PBEsol gives Au$_{3}$TaTe$_{4}$ (space group P-42m, #111) a density of states within about 0.2 eV of the Fermi level of 0.122 states/eV per atom.
HSE12s predicts that Ni$_{6}$AgAl$_{2}$ (space group Fmmm, #69) (in the unit cell of Pd$_{6}$AgAl$_{2}$) has a density of states within about 0.2 eV of the Fermi level of 0.517 states/eV per atom.
LDA predicts that Ge$_{3}$SnC$_{4}$ (space group Pm, #6) has a density of states within about 0.2 eV of the Fermi level of 0.267 states/eV per atom.
PBEsol predicts that VW$_{2}$Si$_{6}$ (space group Immm, #71) (uniaxially strained by +1.6% along [100]) has a density of states within about 0.2 eV of the Fermi level of 0.297 states/eV per atom, an energy relative to the unstrained cell of 2.680 meV/atom and a uniaxial stress, positive in tension of 4.233 GPa.
PBEsol gives KCu$_{4}$Bi$_{3}$ (space group P4/mmm, #123) a density of states within about 0.2 eV of the Fermi level of 0.256 states/eV per atom.
PBEsol predicts that Ti$_{3}$TaAl$_{2}$C$_{2}$ (space group P3m1, #156) (ε$_{biax}$ = +1.5% in the (10-10) plane) has a density of states within about 0.2 eV of the Fermi level of 0.369 states/eV per atom, an energy relative to the unstrained cell of 6.601 meV/atom and a mean in-plane stress, positive in tension of 5.091 GPa.
r2SCAN+rVV10 predicts that W$_{2}$ReTe$_{4}$Se$_{2}$ (space group P3m1, #156) has a density of states within about 0.2 eV of the Fermi level of 0.198 states/eV per atom.
TPSS predicts that IrCo$_{2}$RuSi$_{4}$ (space group Pmmm, #47) (at a pressure of 15 GPa) has a density of states within about 0.2 eV of the Fermi level of 0.394 states/eV per atom.
HSE06 predicts that TiMo$_{2}$Si$_{3}$Ge$_{3}$ (space group C2, #5) (+2.4% strain along [010], no Poisson relaxation) has a density of states within about 0.2 eV of the Fermi level of 0.160 states/eV per atom.
MS-B86bl gives HgCdTeSe (space group P4/mmm, #123) a density of states within about 0.2 eV of the Fermi level of 0.366 states/eV per atom and a mean Fermi velocity of 6.798 10⁵ m/s.
vdW-DF2 gives MnFeCo$_{2}$Ni (space group Fmm2, #42) (ε$_{biax}$ = +1.2% in the (001) plane) a density of states within about 0.2 eV of the Fermi level of 1.534 states/eV per atom, a spin polarisation near the Fermi level of -19.40 % and a largest spin moment on one atom of 2.078 μB.
HSE06 predicts that CoPt$_{3}$Ni$_{2}$Si$_{3}$ (space group Imm2, #44) has a density of states within about 0.2 eV of the Fermi level of 0.408 states/eV per atom.
LDA predicts that Ti2FeCo (space group P4/mmm) has a density of states within about 0.2 eV of the Fermi level of 1.001 states/eV per atom, a mean Fermi velocity of 2.631 10⁵ m/s and a largest spin moment on one atom of 0.000 μB.
GFN1-xTB (tight binding) gives TiS (space group P-6m2, #187) (at a pressure of 16 GPa) a density of states within about 0.2 eV of the Fermi level of 1.269 states/eV per atom and a mean Fermi velocity of 0.768 10⁵ m/s.
r²SCAN predicts that WMn$_{4}$Al (space group F-43m, #216) has a density of states within about 0.2 eV of the Fermi level of 0.696 states/eV per atom and a spin polarisation near the Fermi level of 60.88 %.
r²SCAN predicts that Hf3Ti3CoSeS (space group P-6) has a density of states within about 0.2 eV of the Fermi level of 0.546 states/eV per atom.
SCAN+rVV10 gives Li$_{3}$Ge (space group Fm-3m, #225) a density of states within about 0.2 eV of the Fermi level of 0.316 states/eV per atom and a mean Fermi velocity of 7.905 10⁵ m/s.
r²SCAN gives TaW$_{4}$Cr$_{4}$ (space group I4/mmm, #139) (at a pressure of 9 GPa) a density of states within about 0.2 eV of the Fermi level of 0.492 states/eV per atom.
SOGGA11 gives FeCoIn (space group P3m1) a density of states within about 0.2 eV of the Fermi level of 0.983 states/eV per atom, a spin polarisation near the Fermi level of -36.48 % and a largest spin moment on one atom of 2.598 μB.
PBEsol+SOC predicts that NiAuAg$_{3}$In (space group P-6m2, #187) has a density of states within about 0.2 eV of the Fermi level of 0.442 states/eV per atom.
PBEsol+SOC gives NbC (space group P-6m2, #187) a density of states within about 0.2 eV of the Fermi level of 0.836 states/eV per atom.
AM05 predicts that Hf$_{2}$Ti$_{2}$Al$_{3}$ (space group P6/mmm, #191) (uniaxially strained by +3% along [1-100]) has a density of states within about 0.2 eV of the Fermi level of 0.510 states/eV per atom.
MS-PBEl predicts that Au$_{2}$Ge$_{3}$ (space group P6$_{3}$/mmc, #194) has a density of states within about 0.2 eV of the Fermi level of 0.419 states/eV per atom.
r²SCAN gives Gd2Au2In (space group P4/mbm) a density of states within about 0.2 eV of the Fermi level of 0.508 states/eV per atom, a spin polarisation near the Fermi level of -12.16 %, a shear modulus (Hill average) of 36.29 GPa, a Young's modulus (Hill average) of 95.35 GPa, an elastic constant C11 of 125.1 GPa and an elastic constant C12 of 66.98 GPa.
r²SCAN gives Mn$_{5}$Pt$_{4}$Au (space group P4/mmm, #123) (remark: not the ground state) a density of states within about 0.2 eV of the Fermi level of 0.301 states/eV per atom, a shear modulus (Hill average) of 70.77 GPa, a Young's modulus (Hill average) of 185.8 GPa, an elastic constant C11 of 264.4 GPa, an elastic constant C12 of 97.20 GPa and an elastic constant C13 of 139.3 GPa.
r²SCAN predicts that CeCo2Al3 (space group P6/mmm) (remark: doubtful) has a density of states within about 0.2 eV of the Fermi level of 0.911 states/eV per atom, a spin polarisation near the Fermi level of -42.12 %, a shear modulus (Hill average) of 66.52 GPa, a Young's modulus (Hill average) of 164.7 GPa, an elastic constant C11 of 171.7 GPa and an elastic constant C12 of 70.69 GPa.
HLE17 predicts that PtPdGe$_{2}$ (space group Pmn2$_{1}$, #31) (ε$_{biax}$ = +0.75% in the (001) plane) has a density of states within about 0.2 eV of the Fermi level of 0.283 states/eV per atom.
r²SCAN gives ZrPtGe2 (space group P4/nmm) (at 8 GPa) a density of states within about 0.2 eV of the Fermi level of 0.420 states/eV per atom.
HSE06 predicts that Ru$_{2}$CoNiAl$_{4}$ (space group P4/mmm, #123) has a density of states within about 0.2 eV of the Fermi level of 0.250 states/eV per atom.
MVS gives Fe$_{5}$Co$_{2}$Pt (space group R3m, #160) (ε$_{biax}$ = +4.5% in the (0001) plane) a density of states within about 0.2 eV of the Fermi level of 0.688 states/eV per atom, a spin polarisation near the Fermi level of -61.57 % and a largest spin moment on one atom of 3.069 μB.
r²SCAN gives Ta$_{4}$AlSn (space group I422, #97) (in the unit cell of Ta$_{4}$AlGe) a density of states within about 0.2 eV of the Fermi level of 0.592 states/eV per atom.
SG4 gives Mg2ScIn3 (space group Cmmm) a density of states within about 0.2 eV of the Fermi level of 0.452 states/eV per atom.